According to r2SCAN with semicore states, an O atom (bonded to 4 Zn at 1.95 to 2.06 Å) (the higher in coupling of 2 such) in amorphous Ga-Zn-O with Ga:Zn = 1:5 (quenched structure 6, no defects) (remark: such values missed their lab check; a learned potential made the glass) has an electric quadrupole coupling constant C_Q of the O-17 nucleus of 2.55 MHz.
According to r²SCAN, an O atom (bonded to 2 In and 2 Zn; 2.85 Å from the defect) at an O vacancy (charge 0; the missing O was bonded to 3 In and 1 Zn; nearest metals In at 2.0 Å, Zn at 2.4 Å, In at 2.5 Å, In at 2.5 Å and In at 3.0 Å) in In-Ga-Zn oxide (amorphous, 1:3:6 metal atomic ratio) (remark: such values missed their lab check; a learned potential made the glass; it may ionize in a larger cell) has an electric quadrupole coupling constant C_Q of the O-17 nucleus of 2.72 MHz and a quadrupolar asymmetry of 0.66.